First-principles data

1. amorphous InGaZnO4, Ga atom (with a share of the trapped electrons; neighbours O at 1.88, 1.93 and 1.97 Å; nearest metal Ga at 3.12 Å; 1.76 Å from the defect) at an O vacancy (charge 0; the missing O was bonded to 1 In and 3 Ga; nearest metals Ga at 1.8 Å, Ga at 2.3 Å, Ga at 2.3 Å, In at 2.4 Å and Ga at 3.6 Å): r2SCAN (remark: such values missed their lab check; a learned potential made the glass; it may ionize in a larger cell) nuclear quadrupole coupling constant C_Q of ⁷¹Ga 10.7 MHz, asymmetry parameter η of the electric field gradient tensor 0.41
2. quartz (silica) in #154, N in an interstitial position, net magnetization 0 μB (q = +1), 1 μB (q = 0): HISS (remark: such values missed their lab check) reorganization energy in charge state +1, from the optimized geometry of charge state 0 1.70 eV, Huang–Rhys S of the final charge state +1 after a vertical transition at the geometry of charge state 0 26, effective phonon frequency ħΩ for charge state +1 in the +1/0 configuration coordinate diagram 57 meV, reorganization energy in charge state 0, from the optimized geometry of charge state +1 1.73 eV, Huang–Rhys S of the final charge state 0 after a vertical transition at the geometry of charge state +1 26, effective phonon frequency ħΩ for charge state 0 in the +1/0 configuration coordinate diagram 60 meV